Computed values

Formula & Symmetry & Case & Method & Median optical excitation energy [eV] \\
\hline
tetragonal HfTiGe2O8 & I-4, #82 & m/n superlattice, m = 1, n = 1 & PBEsol0 & 10.54 \\